Simulation summary

Within PBEsol + non-self-consistent spin-orbit coupling on rescaled r²SCAN geometries, a free-standing 0.46 nm thick (111) film of Mo3Si (space group Pm-3n) (7 atomic layers, both faces Si-terminated) is found to have a density of states at the Fermi level of 1.00 states/(eV atom).
Ga on N's site in wurtzite GaN (space group P63mc) (net spin 2 μB at charge 0 and 1 μB at charge -1) was studied in r2SCAN (remark: from an extrapolated curve; such barriers missed their lab check, and real ones can be far lower), where its classical barrier to hole trapping by the defect in charge state -1, from configuration-coordinate curves equals 1.33 eV.